* Al(CH3)2Cl adsorbed on Al-terminated θ-CuAl2(001) precovered with 2.2 acac per nm², 1.83 nm² cell, acac: acetylacetonate: rev-vdW-DF2 (remark: the surface itself rearranges; the layer has a lower arrangement that the search missed) net Bader charge of the adsorbate -0.04 e, ΔΦ (after minus before adsorption) -0.07 eV, highest-frequency harmonic mode of the adsorbate 3012 cm⁻¹
* Co/Si-terminated CoSi(100) with adsorbed SiHF: rev-vdW-DF2 net Bader charge of the adsorbate 0.12 e, ΔΦ<sub>ads</sub> at an area of 1.17 nm² per adsorbate 0.13 eV, highest-frequency harmonic mode of the adsorbate 1652 cm⁻¹
* CF adsorbate on a substrate-free MoS<sub>2</sub> monolayer, coverage 0.72 per nm², intact: r2SCAN+rVV10 net Bader charge of the adsorbate -0.16 e, shift in the local vacuum level above the surface upon adsorption 0.22 eV, absolute net spin population of the adsorbate from Hirshfeld analysis 0.63 Bohr magnetons
* atomic C adsorbed on Ni-terminated δ-Ni2Si(100) (axes b < a < c): rev-vdW-DF2 net Bader charge of the adsorbate -1.01 e, ΔΦ<sub>ads</sub> at an area of 1.05 nm² per adsorbate 0.18 eV, highest-frequency harmonic mode of the adsorbate 713 cm⁻¹
* MeSO3H adsorbed on TiN(111), with a full layer of NH in the places of the next N, coverage 1.08 per nm², intact: r2SCAN+rVV10 (remark: an idealized termination; at best metastable, as a reacted form is lower in r2SCAN+rVV10) net Bader charge of the adsorbate -0.08 e, change in surface work function due to the adsorbate 1.31 eV
* MeCN adsorbed on bare Cu(111), coverage 1.14 per nm², intact: r2SCAN+rVV10 net Bader charge of the adsorbate -0.01 e, change in surface work function due to the adsorbate -1.58 eV
* C<sub>2</sub>H<sub>4</sub> adsorbed on hydroxylated α-cristobalite SiO<sub>2</sub>(101) with 4.9 single Si–OH groups per nm², coverage 0.61 per nm², intact: r2SCAN+rVV10 net Bader charge of the adsorbate 0.03 e, shift in the local vacuum level above the surface upon adsorption -0.16 eV
* SF6 adsorbed on bare Si(100), with buckled dimers (p(2×2)), coverage 0.85 per nm², intact: r2SCAN+rVV10 (remark: at best metastable, as a reacted form is lower in r2SCAN+rVV10) net Bader charge of the adsorbate -0.05 e, shift in the local vacuum level above the surface upon adsorption -0.12 eV
* CH<sub>4</sub> on the (001) face of fluorinated monoclinic HfO<sub>2</sub> with 7.6 bridging F/nm², coverage 0.95 per nm², intact: r2SCAN+rVV10 (remark: one of several forms of this termination; the surface is metastable, as it has a lower form) net Bader charge of the adsorbate 0.03 e, shift in the local vacuum level above the surface upon adsorption -0.28 eV
* adsorbed SiCl on Si–Ti-terminated C54-TiSi<sub>2</sub>(131) (lattice constants ordered a < b < c): rev-vdW-DF2 (remark: some starts fell apart, so it may be short-lived) net Bader charge of the adsorbate -0.42 e, ΔΦ<sub>ads</sub> at an area of 1.11 nm² per adsorbate 0.33 eV, highest-frequency harmonic mode of the adsorbate 519 cm⁻¹
* MeOH adsorbed on bare Pt(111), coverage 0.94 per nm², intact: r2SCAN+rVV10 net Bader charge of the adsorbate 0.11 e, change in surface work function due to the adsorbate -0.83 eV
* atom of nitrogen adsorbed on OH- and H-functionalized Ge(100)-2×1 (one of each on every dimer, OH groups aligned on the same side of the row), coverage 0.78 per nm²: r2SCAN+rVV10 (remark: the gap nearly closes, so it's sensitive to the cell and method; at best metastable, as a reacted form is lower in r2SCAN+rVV10; a bond of the surface opens) net Bader charge of the adsorbate -1.26 e, shift in the local vacuum level above the surface upon adsorption 0.20 eV, absolute net spin population of the adsorbate from Hirshfeld analysis 0.49 Bohr magnetons
* Al/Co-terminated CoAl(110) with adsorbed CH<sub>3</sub>N(CH)CH<sub>2</sub>CH<sub>2</sub>N(CH<sub>3</sub>)CH<sub>3</sub>: rev-vdW-DF2 (remark: some starts fell apart, so it may be short-lived) net Bader charge of the adsorbate -0.50 e, ΔΦ<sub>ads</sub> at an area of 0.91 nm² per adsorbate -1.79 eV, highest-frequency harmonic mode of the adsorbate 3026 cm⁻¹
* CHF3 adsorbed on fluorinated monoclinic ZrO2(-111), with 18.0 F per nm², coverage 0.75 per nm², intact: r2SCAN+rVV10 (remark: the surface is metastable, as it has a lower form) net Bader charge of the adsorbate 0.01 e, shift in the local vacuum level above the surface upon adsorption -0.25 eV
* ethylene glycol adsorbed on hydroxylated α-Al2O3(0001), with 15.3 bridging OH per nm², coverage 0.73 per nm², intact: r2SCAN+rVV10 net Bader charge of the adsorbate -0.04 e, shift in the local vacuum level above the surface upon adsorption 0.04 eV
* SiMe3(OH) adsorbed on bare RuAl(110), coverage 1.00 per nm², intact: r2SCAN+rVV10 net Bader charge of the adsorbate 0.00 e, change in surface work function due to the adsorbate -1.08 eV